Computed values

Crystal  Space group  System  Method  Remark  Specific surface energy [J/m²]
tungsten iron silicide (WFeSi)  #216  (110)-oriented surface, NM calculation  DFT (r2SCAN)  -  3.25
Fe2Pd7  P-31m  (0001) surface  DFT (r2SCAN)  -  1.31
hafnium nickel boride (HfNiB)  #62  (102)-oriented surface, NM calculation  DFT (r2SCAN)  -  2.55
zirconium silicide (Zr3Si)  #86  (310)-oriented surface  DFT (r2SCAN)  -  1.96
palladium sulfide (Pd4S)  #114  (100)-oriented surface  DFT (r2SCAN)  -  1.24
IInSn2Te2(100) surface  #63  -  r²SCAN+rVV10  -  0.29
Ba3Mg4Si4  Immm  (101) surface  DFT (r2SCAN)  -  0.79
FeCoGe2  P21  (110) surface  DFT (r2SCAN)  -  1.19
sodium lanthanum tantalum oxide (NaLaTa2O7)  #91  (110)-oriented surface  DFT (r2SCAN)  -  1.15
cesium thallium telluride (CsTlTe)  #62  (001)-oriented surface  DFT (r2SCAN)  -  0.17
barium palladium silicide (BaPd2Si2)  #123  (110)-oriented surface  DFT (r2SCAN)  -  0.93
Ba3NiZn2  Cmcm  (010) surface, no spin  DFT (r2SCAN)  -  0.22
intermetallic Ti5Ru8Sn3(211) surface  #221  -  r²SCAN+rVV10  -  3.03
Nb3S4Se2(110) surface  #86  -  DFT-PBEsol  -  0.54
ordered HfGa0.5Al0.5(100) surface  #12  -  DFT (r2SCAN)  -  1.73
Os3Si4P3  Im-3m  (321) surface  DFT (r2SCAN)  may be polar  1.80
cesium palladium phosphide (CsPd2P4)  #139  (211)-oriented surface  DFT (r2SCAN)  -  0.37
intermetallic ReIr(10-11) surface  #187  -  DFT (r2SCAN)  -  3.45
Sn(AsO4)(OH)·H2O  P-1  (100) surface  DFT (r2SCAN)  -  0.57
barium silver silicide (Ba2AgSi3)  #70  (001)-oriented surface  DFT (r2SCAN)  -  0.89
Cu3Ir8Li4Sb4Sc3Sn6Zr7(101) surface  #6  -  DFT (r2SCAN)  may be polar  1.61
Ni3B  Pnma  (120) surface, no spin  DFT (r2SCAN)  -  2.73
La15O16RuS8Se4(011) surface  #25  -  DFT (r2SCAN)  -  0.82
intermetallic Zr5Pt2In4(011) surface  #62  -  DFT (r2SCAN)  -  1.49